* GaAs/Al0.625Ga0.375As on GaAs(001): HSE06+SOC conduction band lineup (Al₀.₆₂₅Ga₀.₃₇₅As measured from GaAs) 0.290 eV, valence band lineup (GaAs measured from Al₀.₆₂₅Ga₀.₃₇₅As) 0.361 eV, computed energy gap of GaAs 1.30 eV, computed energy gap of Al₀.₆₂₅Ga₀.₃₇₅As 1.95 eV
* GaAs₁₋ₓSbₓ (x = 0.6875)–Al₀.₈₇₅Ga₀.₁₂₅As₀.₄₃₇₅Sb₀.₅₆₂₅ heterointerface, pseudomorphic on Al₀.₈₇₅Ga₀.₁₂₅As₀.₄₃₇₅Sb₀.₅₆₂₅(001): HSE06+SOC conduction band lineup (Al₀.₈₇₅Ga₀.₁₂₅As₀.₄₃₇₅Sb₀.₅₆₂₅ measured from GaAs₀.₃₁₂₅Sb₀.₆₈₇₅) 0.381 eV, valence band lineup (GaAs₀.₃₁₂₅Sb₀.₆₈₇₅ measured from Al₀.₈₇₅Ga₀.₁₂₅As₀.₄₃₇₅Sb₀.₅₆₂₅) 0.503 eV, computed energy gap of GaAs₀.₃₁₂₅Sb₀.₆₈₇₅ 0.620 eV, computed energy gap of Al₀.₈₇₅Ga₀.₁₂₅As₀.₄₃₇₅Sb₀.₅₆₂₅ 1.50 eV
* Al₀.₁₈₇₅Ga₀.₈₁₂₅P₀.₅₆₂₅Sb₀.₄₃₇₅–InAs heterointerface, pseudomorphic on In₀.₆₂₅Ga₀.₃₇₅As(001): HSE06+SOC conduction band lineup (InAs measured from Al₀.₁₈₇₅Ga₀.₈₁₂₅P₀.₅₆₂₅Sb₀.₄₃₇₅) -0.807 eV, valence band lineup (Al₀.₁₈₇₅Ga₀.₈₁₂₅P₀.₅₆₂₅Sb₀.₄₃₇₅ measured from InAs) 0.118 eV, computed energy gap of Al₀.₁₈₇₅Ga₀.₈₁₂₅P₀.₅₆₂₅Sb₀.₄₃₇₅ 1.01 eV, computed energy gap of InAs 0.325 eV
* Zn₀.₉₃₇₅Cd₀.₀₆₂₅Se₀.₇₅Te₀.₂₅–ZnₓCd₁₋ₓS (x = 0.375) heterointerface, pseudomorphic on GaAs(001): HSE06+SOC conduction band lineup (Zn₀.₃₇₅Cd₀.₆₂₅S measured from Zn₀.₉₃₇₅Cd₀.₀₆₂₅Se₀.₇₅Te₀.₂₅) -0.507 eV, valence band lineup (Zn₀.₉₃₇₅Cd₀.₀₆₂₅Se₀.₇₅Te₀.₂₅ measured from Zn₀.₃₇₅Cd₀.₆₂₅S) 1.09 eV, computed energy gap of Zn₀.₉₃₇₅Cd₀.₀₆₂₅Se₀.₇₅Te₀.₂₅ 1.85 eV, computed energy gap of Zn₀.₃₇₅Cd₀.₆₂₅S 2.43 eV
* Si₁₋ₓGeₓ (x = 0.90625)–Si₁₋ₓGeₓ (x = 0.875) heterointerface, pseudomorphic on Si(001): HSE06+SOC conduction band lineup (Si₀.₁₂₅Ge₀.₈₇₅ measured from Si₀.₀₉₃₇₅Ge₀.₉₀₆₂₅) -0.0120 eV, valence band lineup (Si₀.₀₉₃₇₅Ge₀.₉₀₆₂₅ measured from Si₀.₁₂₅Ge₀.₈₇₅) 0.0335 eV, computed energy gap of Si₀.₀₉₃₇₅Ge₀.₉₀₆₂₅ 0.513 eV, computed energy gap of Si₀.₁₂₅Ge₀.₈₇₅ 0.534 eV
* β-Al₀.₂₅In₀.₅Ga₁.₂₅O₃–β-AlInₓGa₁₋ₓO₃ (x = 0.5) heterointerface, pseudomorphic on β-Al₀.₂₅In₀.₅Ga₁.₂₅O₃(001): a dielectric-dependent hybrid+SOC conduction band lineup (β-AlIn₀.₅Ga₀.₅O₃ measured from β-Al₀.₂₅In₀.₅Ga₁.₂₅O₃) 0.241 eV, computed energy gap of β-Al₀.₂₅In₀.₅Ga₁.₂₅O₃ 4.53 eV, computed energy gap of β-AlIn₀.₅Ga₀.₅O₃ 5.02 eV
* SrSnO₃–SrTiO₃ heterointerface, pseudomorphic on AgTaO₃(001): a dielectric-dependent hybrid+SOC (remark: this method failed a lab check: barrier for electrons) conduction band lineup (SrTiO₃ measured from SrSnO₃) -0.206 eV
* GaAs–Al₀.₅Ga₀.₅As₀.₅P₀.₅ heterointerface, pseudomorphic on GaAs(001): HSE06+SOC conduction band lineup (Al₀.₅Ga₀.₅As₀.₅P₀.₅ measured from GaAs) 0.125 eV, valence band lineup (GaAs measured from Al₀.₅Ga₀.₅As₀.₅P₀.₅) 0.444 eV, computed energy gap of GaAs 1.30 eV, computed energy gap of Al₀.₅Ga₀.₅As₀.₅P₀.₅ 1.87 eV